Calculations on the reaction H2O* → OH* + H* on Rh(111) precovered with 2.5 Me-amd per nm² (1.57 nm² cell, Me-amd: N,N'-dimethylacetamidinate) with harmonic transition-state theory on rev-vdW-DF2 (remark: this method missed its lab check on clean surfaces' barriers) yield a base-10 logarithm of the forward reaction rate constant in s⁻¹ at 200 °C of 3.6, a base-10 logarithm of the forward reaction rate constant in s⁻¹ at 300 °C of 4.9, a base-10 logarithm of the forward reaction rate constant in s⁻¹ at 400 °C of 5.8 and a log10 of the site-normalized backward rate constant in s⁻¹ at unit coverages, 300 °C of 6.1.

Calculations on the reaction Ir(cod)(Cp)* + H* → Ir(cod)* + CpH* on Ir(211) (cod: 1,5-cyclooctadiene) with harmonic transition-state theory on RPBE//rev-vdW-DF2 (remark: an adsorbate's ring lies on the surface, and has nearly left its metal; the saddle is only one stage's, and another may be higher; the barrier may be far too high, as the path may not begin at the reactant's lowest pose; DFT didn't follow the whole path) yield a log₁₀(k1/s⁻¹), forward step, per site with θ = 1 for each adsorbed reactant, T = 200 °C of -15.6, a log₁₀(k1/s⁻¹), forward step, per site with θ = 1 for each adsorbed reactant, T = 300 °C of -10.5 and a log₁₀(k1/s⁻¹), forward step, per site with θ = 1 for each adsorbed reactant, T = 400 °C of -7.0.

Calculations on the elementary step CH3CH* → CH3C* + H* on the Al/Cu-terminated θ-CuAl2(101) surface with harmonic transition-state theory on RPBE//rev-vdW-DF2 yield a base-10 logarithm of the forward reaction rate constant in s⁻¹ at 200 °C of 0.8, a base-10 logarithm of the forward reaction rate constant in s⁻¹ at 300 °C of 2.9, a base-10 logarithm of the forward reaction rate constant in s⁻¹ at 400 °C of 4.4 and a log10 of the site-normalized backward rate constant in s⁻¹ at unit coverages, 300 °C of 6.4.

With harmonic transition-state theory on RPBE//rev-vdW-DF2, we obtain for the CH3OH* → CH2OH* + H* step on the (0001) facet of Ru precovered with 1.3 hfac per nm² (1.59 nm² cell, hfac: hexafluoroacetylacetonate) a base-10 logarithm of the forward reaction rate constant in s⁻¹ at 200 °C of 3.1, a base-10 logarithm of the forward reaction rate constant in s⁻¹ at 300 °C of 4.6, a base-10 logarithm of the forward reaction rate constant in s⁻¹ at 400 °C of 5.7 and a log10 of the site-normalized backward rate constant in s⁻¹ at unit coverages, 300 °C of 4.6.

With harmonic transition-state theory on rev-vdW-DF2, we obtain for CH3NH* → CH2NH* + H* on Al/Ru-terminated RuAl(110) (remark: this method missed its lab check on barriers) a base-10 logarithm of the forward reaction rate constant in s⁻¹ at 200 °C of 9.0, a base-10 logarithm of the forward reaction rate constant in s⁻¹ at 300 °C of 9.6, a base-10 logarithm of the forward reaction rate constant in s⁻¹ at 400 °C of 10.1 and a log10 of the site-normalized backward rate constant in s⁻¹ at unit coverages, 300 °C of 4.7.

With harmonic transition-state theory on RPBE//rev-vdW-DF2, we obtain for dissociation of adsorbed cyclo[CH(SiCl3)CHCHCHCH] into cyclo[CH(SiCl2)CHCHCHCH]* and Cl* on Si/Ti-terminated Ti5Si3(0001) (remark: the program warned about an electronic state) a base-10 logarithm of the forward reaction rate constant in s⁻¹ at 200 °C of 5.9, a base-10 logarithm of the forward reaction rate constant in s⁻¹ at 300 °C of 7.1, a base-10 logarithm of the forward reaction rate constant in s⁻¹ at 400 °C of 8.0, a log10 of the site-normalized backward rate constant in s⁻¹ at unit coverages, 300 °C of -11.0 and a log10 of the reaction probability per incident gas molecule at 300 °C of -7.1.

Calculations on dissociation of adsorbed Al(CH2CHCH2)Cl into Al(CH2CHCH2)* and Cl* on Al-terminated Ni2Al3(10-11) with harmonic transition-state theory on rev-vdW-DF2 (remark: this method missed its lab check on barriers) yield a base-10 logarithm of the forward reaction rate constant in s⁻¹ at 200 °C of 10.4, a base-10 logarithm of the forward reaction rate constant in s⁻¹ at 300 °C of 10.8, a base-10 logarithm of the forward reaction rate constant in s⁻¹ at 400 °C of 11.0 and a log10 of the site-normalized backward rate constant in s⁻¹ at unit coverages, 300 °C of 10.3.

Calculations on the reaction Ni(CH2CHCH2)2* → Ni(CH2CHCH2)* + CH2CHCH2* on Al/Ni-terminated NiAl(110) precovered with 2.1 CH3CH(CH2)CH3 per nm² (0.94 nm² cell) with harmonic transition-state theory on RPBE//rev-vdW-DF2 (remark: may be too fast, as any rise to the separated fragments isn't counted; the reactant is unbound in this method, so this means little) yield a base-10 logarithm of the forward reaction rate constant in s⁻¹ at 200 °C of 13.0, a base-10 logarithm of the forward reaction rate constant in s⁻¹ at 300 °C of 13.1 and a base-10 logarithm of the forward reaction rate constant in s⁻¹ at 400 °C of 13.1.

With harmonic transition-state theory on optB88-vdW//rev-vdW-DF2, we obtain for CH2CH* dissociation to C2H2* and H* on C54-phase TiSi2(131) with mixed Si/Ti termination (indexed with a < b < c) (remark: the same calculation in rev-vdW-DF2 missed its lab check on barriers) a base-10 logarithm of the forward reaction rate constant in s⁻¹ at 200 °C of 6.2, a base-10 logarithm of the forward reaction rate constant in s⁻¹ at 300 °C of 7.4, a base-10 logarithm of the forward reaction rate constant in s⁻¹ at 400 °C of 8.2 and a log10 of the site-normalized backward rate constant in s⁻¹ at unit coverages, 300 °C of 8.0.

With harmonic transition-state theory on rev-vdW-DF2, we obtain for the reaction Al(CH3CH(CH2)CH3)(dmap)* → Al(dmap)* + CH3CH(CH2)CH3* on Al/Cu-terminated η2-CuAl(001) (axes b < c < a) (dmap: 1-dimethylamino-2-propoxide) (remark: this method missed its lab check on barriers) a base-10 logarithm of the forward reaction rate constant in s⁻¹ at 200 °C of 3.9, a base-10 logarithm of the forward reaction rate constant in s⁻¹ at 300 °C of 5.5, a base-10 logarithm of the forward reaction rate constant in s⁻¹ at 400 °C of 6.6 and a log10 of the site-normalized backward rate constant in s⁻¹ at unit coverages, 300 °C of 4.4.

Calculations on the reaction CH3NH* → CH3* + NH* on Pt(111) with harmonic transition-state theory on optB88-vdW//rev-vdW-DF2 (remark: the same calculation in rev-vdW-DF2 missed its lab check on barriers) yield a base-10 logarithm of the forward reaction rate constant in s⁻¹ at 200 °C of -5.2, a base-10 logarithm of the forward reaction rate constant in s⁻¹ at 300 °C of -1.9, a base-10 logarithm of the forward reaction rate constant in s⁻¹ at 400 °C of 0.4 and a log10 of the site-normalized backward rate constant in s⁻¹ at unit coverages, 300 °C of -5.3.

Calculations on the reaction H2O* → OH* + H* on Si-terminated tetragonal WSi2(112) precovered with 14.5 O per nm² (1.24 nm² cell) with harmonic transition-state theory on RPBE//rev-vdW-DF2 (remark: the surface itself rearranges; the layer rearranges into a higher form than its reference, and a lower one may exist; the layer has a lower arrangement that the search missed; may include a further rebuilding of the surface; only an estimate, as no saddle converged) yield a base-10 logarithm of the forward reaction rate constant in s⁻¹ at 200 °C of 0.4, a base-10 logarithm of the forward reaction rate constant in s⁻¹ at 300 °C of 2.7 and a base-10 logarithm of the forward reaction rate constant in s⁻¹ at 400 °C of 4.3.